Simulation summary

Sc₄ZrNi (P4/mmm, no. 123) | r²SCAN | 3d-projected electron count per Sc site in the occupied bands: 1.8 | occupied Sc 3d band center relative to the Fermi level: -1.29 eV | 4d-projected electron count per Zr site in the occupied bands: 3.3 | occupied Zr 4d band center relative to the Fermi level: -1.12 eV | 3d-projected electron count per Ni site in the occupied bands: 8.9 | occupied Ni 3d band center relative to the Fermi level: -2.23 eV
YZr₂Zn₆ (P6/mmm, no. 191) | r²SCAN | 4d-projected electron count per Y site in the occupied bands: 2.7 | occupied Y 4d band center relative to the Fermi level: -2.07 eV | 4d-projected electron count per Zr site in the occupied bands: 3.6 | occupied Zr 4d band center relative to the Fermi level: -1.58 eV | 3d-projected electron count per Zn site in the occupied bands: 9.9 | occupied Zn 3d band center relative to the Fermi level: -7.21 eV
ScTi3Ga3 (P63/m) | r²SCAN | 3d-projected electron count per Sc site in the occupied bands: 2.0 | occupied Sc 3d band center relative to the Fermi level: -1.86 eV | 3d-projected electron count per Ti site in the occupied bands: 2.9 | occupied Ti 3d band center relative to the Fermi level: -1.37 eV | 4s-projected electron count per Ga site in the occupied bands: 1.1 | occupied Ga 4s band center relative to the Fermi level: -6.76 eV
Rb3U3TiS8 (R-3m) | r²SCAN+rVV10 | 4p-projected electron count per Rb site in the occupied bands: 6.0 | occupied Rb 4p band center relative to the Fermi level: -12.26 eV | 6d-projected electron count per U site in the occupied bands: 2.2 | 5f-projected electron count per U site in the occupied bands: 3.0 | occupied U 5f band center relative to the Fermi level: -0.90 eV | 3d-projected electron count per Ti site in the occupied bands: 2.6
BaIr₆Ga₁₂ (R3̄m, no. 166) | r²SCAN | 4p-projected electron count per Ga site in the occupied bands: 2.1 | occupied Ga 4p band center relative to the Fermi level: -3.85 eV
ReH₂Cl₆ (C2/c, no. 15) | r²SCAN+rVV10 | 5d-projected electron count per Re site in the occupied bands: 5.0 | occupied Re 5d band center relative to the valence band maximum: -3.21 eV | 1s-projected electron count per H site in the occupied bands: 0.4 | occupied H 1s band center relative to the valence band maximum: -5.91 eV | 3p-projected electron count per Cl site in the occupied bands: 5.3 | occupied Cl 3p band center relative to the valence band maximum: -3.12 eV
Zr4RhN2 (Cmcm) | r²SCAN | 4d-projected electron count per Zr site in the occupied bands: 2.7 | occupied Zr 4d band center relative to the Fermi level: -2.66 eV | 4d-projected electron count per Rh site in the occupied bands: 8.2 | occupied Rh 4d band center relative to the Fermi level: -3.15 eV | 2p-projected electron count per N site in the occupied bands: 4.1 | occupied N 2p band center relative to the Fermi level: -4.83 eV
CrMn₃Ge (Cm, no. 8) | r²SCAN | 3d-projected electron count per Cr site in the occupied bands: 5.1 | occupied Cr 3d band center relative to the Fermi level: -2.45 eV | 3d-projected electron count per Mn site in the occupied bands: 5.6 | occupied Mn 3d band center relative to the Fermi level: -3.25 eV | 4s-projected electron count per Ge site in the occupied bands: 1.5 | occupied Ge 4s band center relative to the Fermi level: -9.56 eV